Simulation summary

We ran PET-OMAD-S (machine-learned potential) on Hg2MgSTe2 [No. 8] and found that its formation energy is -0.41 eV atom⁻¹.
We ran PBEsol on Be2ZnS2Se [No. 21] and found that its density is 4.093 g/cm3, its avg. NN distance rNN is 2.199 Å, its a-axis length is 3.468 Å, its b lattice parameter is 6.484 Å, its c lattice constant is 8.172 Å and its average distance from the Be site to its 2 nearest neighbors is 2.136 Å.
We ran HSE06 on Y2Ti6N [No. 164] and found that its formation energy is -0.29 eV atom⁻¹.
We ran r2SCAN on NaCl [R3m] (+3% biaxial strain in the (11-20) plane, other dimensions held) and found that its effective mass of electrons is 0.50 m_e.